Simulation summary

| crystal | space group | system | method | phonon thermal conductivity along the a axis [W/(m·K)] | κ_L along b [W/(m·K)] | lattice part of the thermal conductivity along c [W/(m·K)] |
|---|---|---|---|---|---|---|
| CuAsO4 | C2/m | at 300 K | r2SCAN+rVV10 | 11 | 100 | 32 |